Crystal & Symmetry & Theory & Electron band mass [m₀] \\
\hline
Ga3AlB2N6 & Cm & r2SCAN & 0.37 \\